Tl2PdHg2Cl8 (C2/m) was studied in DD-r2SCANH, where its computed band gap equals 3.79 eV.
Co2PtNi (Pmma) was studied in rMS-RPBEl, where its computed band gap equals 0.00 eV.
Li3AcAs2 (P-3m1) was studied in HSE12, where its computed band gap equals 1.29 eV.
BaCaAg2As2 (P-3m1) was studied in GW (G0W0@HSE06), where its computed band gap equals 0.50 eV.
2H-vanadium(IV) telluride was studied in PBEsol+SOC, where its computed band gap equals 0.00 eV.
Cs3RbOBr2 (Immm) was studied in HSE06 hybrid DFT, where its computed band gap equals 1.75 eV.
Within HSE06 hybrid DFT, C6H18Cr2N12 (R-3) (under uniaxial strain of -0.8% in the [1-100] direction) is found to have a computed band gap of 4.68 eV.
BaCa3Se4 (Cmmm) (with the lattice vectors of BaCa3S4) was studied in HSE06 hybrid DFT, where its computed band gap equals 2.54 eV.
Within GW (G0W0@PBE), alpha-caesium lead chloride is found to have a computed band gap of 3.43 eV.
Within DFT-LDA, Fe3Al2Si (P-3m1) is found to have a computed band gap of 0.00 eV.
Within HSE06 hybrid DFT, CoGe4 (P3121) (with the lattice vectors of RuGe4) is found to have a computed band gap of 0.00 eV.
Hf3VCo4 (P4/mmm) ((001) plane strained biaxially by -1%) was studied in PBEsol+DMFT, where its computed band gap equals 0.00 eV.
Al5As4Sb (Imm2) (+2.4% biaxial strain in the (001) plane) was studied in r2SCAN50, where its computed band gap equals 3.63 eV.
stibnite (diantimony trisulfide) (under uniaxial strain of +1.5% in the [001] direction, other dimensions fixed) was studied in sX-LDA, where its computed band gap equals 1.52 eV. Measurements on unstrained Sb2S3 (Pnma) find a band gap of 1.78 eV (direct).
Within HSE06 hybrid DFT, InTlH6 (Fm-3m) is found to have a computed band gap of 0.00 eV.
C14H14Cl2ZnN2O (P-1) was studied in r2SCAN+D3(BJ), where its computed band gap equals 2.07 eV.